According to HISS+SOC, CO2Ta2W (space group Amm2, no. 38) (lattice fixed to that of Ta2WCN2) has a computed band gap of 0.0 eV.

At the DD-RSH-CAM level, AsOF (space group P-1) (at 2 GPa) shows a computed band gap of 6.2 eV.

At the HSE06 level, ordered Si1.5Ge1.5N4 (space group R-3m, no. 166) shows a computed band gap of 4.0 eV.

According to HSE06, TaMnIr2 (space group I-4m2) (remark: not the ground state) has a computed band gap of 0.0 eV.